Computed values

compound	space group	method	V/N [Å³/atom]
Ga4Sb3N	P-43m, #215	DFT-PBEsol	23.3